Calculated properties

Q: What does LDA give for orthorhombic Pca2₁ HfO<sub>2</sub> (film constrained in plane to the (101) net of the polar phase, biaxially strained by +1%, in its own energetically favored orientation) (remark: not checked against measurements)?
A: The relative energy with respect to the ferroelectric Pca2_1 film is -0.1 meV per formula unit.